With EAM (force field), we obtain for the (11-20) face of rhombohedral CoFe (space group R-3m) (film 5.1 angstroms in thickness) a specific surface energy of 2.02 J/m².
With GGA-PBE, we obtain for Sn substituting for Al (next to 2 As and 2 P) in Al3PAs2 (space group Imm2) (1 in 15) a calculated max. energy gap near E$_F$ of 1.456 eV and a calculated E$_{gap}$ (HOMO-LUMO) of 0.000 eV.